r²SCAN run on Zr3Ta2C5 in C2/m finished: density = 9.48 g/cm³, energy above competing phases = 5 meV/atom, cohesive energy = 8.02 eV/atom, states at Fermi level = 0.24 per eV per atom
r²SCAN run on Ca2Ni2In in C2/c finished: root-mean-square Fermi velocity = 3.29 10⁵ m/s, plasma frequency along a = 2.49 eV, plasma frequency along b = 2.35 eV, plasma frequency along c = 3.34 eV
PBEsol run on La2Sc2Si2O in I4/mmm finished: bulk modulus = 86 GPa
HSE06 run on Bi3ScO6 in R-3 finished: calculated least direct gap = 3.58 eV
r²SCAN run on BaMg11Au in C2/m, (111) surface finished: surface energy = 0.7 J/m2
HSE06 run on orthorhombic UNa₂TeO₇ in #40 finished: calculated least direct gap = 3.90 eV
r²SCAN+rVV10 run on orthorhombic InGe₂Te₃ in #71, (103)-oriented surface finished: work function = 4.3 eV
r²SCANh run on half-Heusler BeLiAs finished: electronic permittivity = 7.83, lowest optical vibration at Γ = 385 cm⁻¹, highest vibration at Γ, with the longitudinal shift = 464 cm⁻¹
HSE06 run on rhombohedral Mg₃TeO₆ in #148 finished: highest vibration at Γ, without the longitudinal shift, in HSE06 = 796 cm⁻¹, strength of the strongest infrared line in HSE06 = 1348 km/mol per formula unit, strength per volume of all the infrared lines in HSE06 = 55.66 km/mol per Å³, share of the strongest infrared line in the strength of all, in HSE06 = 22 %
r²SCAN+U run on Ba2MnV2O8(OH) in P21/m finished: shear modulus = 38 GPa, Young's modulus = 98 GPa
r²SCAN run on monoclinic Sr₂As₂O₇ in #12 finished: bulk modulus = 74 GPa
r²SCAN+rVV10 run on tetragonal InPt₇Sb₂ in #139 finished: density = 16.04 g/cm³, energy above competing phases = 16 meV/atom, cohesive energy = 5.48 eV/atom, states at Fermi level = 0.28 per eV per atom
r²SCAN, intrinsic part, bands filled at 300 K run on La4CoIn in F-43m (remark: without its moments) finished: spin Hall conductivity in r2SCAN = 29 ħ/e S/cm, spin Hall conductivity in r2SCAN with the spin along its own flow = 0 ħ/e S/cm
r²SCAN run on A15 IrMo₃ finished: root-mean-square Fermi velocity = 3.17 10⁵ m/s, plasma frequency along a = 4.32 eV, plasma frequency along b = 4.32 eV, plasma frequency along c = 4.32 eV
r²SCAN run on orthorhombic SnCdNa in #44 finished: formation energy = -0.2 eV/atom
r²SCAN with spin-orbit coupling run on Y2GeCl2 in R-3m finished: share of Rashba's pattern in the conduction edge's spins in r2SCAN = 0.00 %, valley splitting of the valence edge in r2SCAN = 0.000 meV
the Boltzmann equation for a metal (r²SCAN, scaled by Ziman's formula, with PBEsol's spin-orbit correction) run on orthorhombic Hf₃ScN in #31 finished: phonon-limited resistivity at 77 K by Ziman's formula in r2SCAN, with any correction for spin-orbit coupling = 19.88 μΩ cm
r²SCAN run on orthorhombic GaPtSc in #62 finished: density = 9.93 g/cm³, energy above competing phases = -67 meV/atom, cohesive energy = 5.33 eV/atom, states at Fermi level = 0.43 per eV per atom
r²SCAN run on tetragonal IrZr₂ in #140, (301)-oriented surface finished: surface energy = 2.0 J/m2
HSE06 run on Ruddlesden-Popper SnBa₂O₄ finished: lattice thermal conductivity in its best direction at 300 K by the Boltzmann equation in HSE06 = 5.83 W/(m K)
HSE06+D3 run on trigonal Sc₂TeS₂ in #164 finished: calculated band gap = 1.5 eV
HSE06+D3 run on trigonal GeSb₄S₇ in #164 finished: volume = 22 Å³/atom
HSE06 run on trigonal VAlO₄ in #152 finished: calculated band gap = 5.2 eV
r²SCAN0 run on Al₅Lu₃O₁₂ garnet finished: static dielectric constant = 11
r²SCAN run on In2(CN2)3 in R-3c, (01-12) surface finished: ionization potential = 6.6 eV
r²SCAN run on tetragonal Zr₃Si₂ in #127, (210)-oriented surface finished: work function = 3.7 eV
r²SCAN+U run on Sr2FeAlO6 in Fm-3m finished: formation energy = -2.6 eV/atom
r²SCAN run on hexagonal AlZnGd₃S₇ in #173 finished: density = 5.09 g/cm³, energy above competing phases = 41 meV/atom, cohesive energy = 5.03 eV/atom
r²SCAN+rVV10 run on orthorhombic Ru₂Ta in #62, (111)-oriented surface finished: work function = 4.1 eV
r²SCAN run on Y2Ir3Si in R-3m, (11-26) surface finished: work function = 3.6 eV
r²SCAN run on orthorhombic HfY₃N₄ in #65 finished: root-mean-square Fermi velocity = 9.28 10⁵ m/s, plasma frequency along a = 4.95 eV, plasma frequency along b = 4.74 eV, plasma frequency along c = 5.01 eV
r²SCAN run on Ba2PdSn6 in P-3m1 finished: shear modulus = 21 GPa, Young's modulus = 53 GPa